Q: What does r2SCAN+rVV10 give for the etch step (*Si)2SiBr2 + Br(g) → (*Si)SiBr3 + *Si• (Br• breaking the Si-Si back bond; once the site has reacted with 1 HBr) on Si(111), with one H on each top Si atom (1.15 nm² cell) (remark: this method missed its lab check on barriers; its electronic state is in doubt; semilocal DFT tends to lower or remove radicals' barriers; the path was followed in a higher electronic state; the saddle covers only a later part of the step; the saddle covers only part of the step)?
A: The reverse activation barrier, Ea,rev is 0.33 eV.

Q: What does HSE06-D3(BJ)//r2SCAN+rVV10 with a ωB97M-V cluster correction give for the etch step (*O)SiF3 + HF(g) + HF(g) → *OH + HF(g) + SiF4(g) (HF breaking the last Si-O back bond, with a second HF as the proton's relay; once the site has reacted with 1 HF) on low-quartz SiO2 (0001) surface capped with F at 9.7 atoms per nm² (1.44 nm² surface cell) (remark: r2SCAN+rVV10 missed its lab check on barriers; a higher saddle may lie on the way; the saddle covers only a later part of the step; the saddle covers only part of the step)?
A: The reverse activation energy relative to the adsorbed products is 1.71 eV.